DFT results

MgSe<sub>2</sub>Zn [P-4m2], Sr atom occupying a Zn lattice site, alloy with an ordered atomic arrangement
functional: r²SCAN+rVV10
number of unpaired electrons in the +1 charge state: 1
number of unpaired electrons in the 0 charge state: 0.0

wurtzite cadmium sulphide, Mn atom occupying a Cd lattice site
functional: r²SCAN+rVV10
number of unpaired electrons in the +1 charge state: 4
number of unpaired electrons in the 0 charge state: 5
μ_Mn in the PAW sphere at defect charge state q = +1: 4.03 μB
μ_Mn in the PAW sphere at defect charge state q = 0: 4.35 μB